DFT results

| Compound | Case | Functional | Shortest Cu-Cu bond distance [Å] | Largest bonded Cu–Cu distance [Å] | d(Cu–Cl_ads) [Å] | d(Cu–Zr_ads) [Å] |
|---|---|---|---|---|---|---|
| clean Cu(111) | surface Cu atom (bonded to 9 Cu, and to Cl and Zr of the adsorbate; 0.1 Å above the adsorbate-free surface's top heavy atom; one of 4 alike) beside intact adsorbed ZrCl4, 1.14 nm⁻² coverage | r2SCAN+rVV10 | 2.52 | 2.61 | 2.49 | 3.26 |